Simulation summary

According to rev-vdW-DF2, the reaction Ru(C2H5)Cp(CO)2* → Ru(C2H4)Cp(CO)2* + H* on Ru(10-15) precovered with 8.9 O per nm² (A = 1.69 nm²) (remark: the layer has a lower arrangement that the search missed; the layer rearranges into a higher form than its reference, and a lower one may exist; the search may have missed a lower arrangement of the layer; further bonds break past the saddle) has a C-H distance in the transition state (breaking bond) of 1.65 Å, a magnitude of the transition state's imaginary frequency (rigid slab) of 629 cm-1, a net Bader charge on the adsorbate in the transition state of 0.06 e and a zero-point correction to the forward barrier of -0.16 eV.